DFT results

Task: estimate the HSE result for Ag on Si's site in 3C-SiC in F-43m (3C polytype, charge -2, spin 1/2, about C3v symmetry, nucleus: C with 4 Si at 1.87 to 1.90 Å, 6.4 Å from the atom with the most spin, mean of 3 alike).
Answer: A(¹³C) principal value (smallest in magnitude) 7.29 MHz, principal ¹³C hyperfine coupling constant of intermediate magnitude 7.33 MHz, A(¹³C) principal value (largest in magnitude) 11.2 MHz and core-polarization contribution to the ¹³C isotropic hyperfine coupling constant -1.24 MHz